Computed values

SnGe2Se3 (space group P3m1), (11-20) surface, 8.0 Å film; rSCAN; electron affinity χ 4.07 eV
BiBr₃ (space group P3̄1m), 2D sheet, 1 layer; PBE+D3(BJ); electron affinity χ 4.20 eV
AlGaInAs₃ (0 1 0) surface (space group Imm2), 10.3 Å film; PBE0@PBE; electron affinity χ 3.63 eV
Bi₂GaIn (112̄0) surface (space group P3m1), 6.9 Å film; DFT (PBEsol); electron affinity χ 4.23 eV
Hg₂STe (112̄0) surface (space group R3m), 4.3 Å film; DFT (PBE); electron affinity χ 3.90 eV
AgBaAs (112̄0) surface (space group P6₃/mmc), 9.0 Å film; DFT (PBE); electron affinity χ 2.91 eV
3C-SiC (1 1 0) surface, 7.7 Å film, hydrogen-capped; r2SCAN+D3(BJ); electron affinity χ 2.87 eV
NaNCO (space group R3m), (11-20) surface, 6.9 Å film; HSE06@PBE; electron affinity χ 1.34 eV
InOCl (space group Pmmn), 2D sheet, 1 layer; r2SCAN+rVV10; electron affinity χ 4.81 eV
AlGa₃Sb₄ (0 1 0) surface (space group Cm), 10.8 Å film; DFT (PBE); electron affinity χ 4.06 eV
Zn₂SSe (101̄0) surface (space group P6₃mc), 16.8 Å film; DFT (LDA); electron affinity χ 4.31 eV
α-GeTe (112̄0) surface, 6.2 Å film; PBE0@PBE; electron affinity χ 3.92 eV [measured: GeTe (R3m): electron affinity = 4.2 eV (2e+20 carriers per cm³, from Al-Al2O3-GeTe junction, tunnelling)]
InGaN2 (space group P3m1), (11-20) surface, 10.1 Å film; DFT (PBEsol); electron affinity χ 4.70 eV
SnSi₂Ge₃ (1 0 0) surface (space group I4̄m2), 6.1 Å film, hydrogen-capped; DFT (PBE); electron affinity χ 3.42 eV
In₂CO (112̄0) surface (space group P3m1), 7.4 Å film; revPBE+D3(BJ); electron affinity χ 4.74 eV
Mo₂S₃Te (space group P2₁/m), 2D sheet, 2 layers; hybrid DFT (HSE06); electron affinity χ 4.64 eV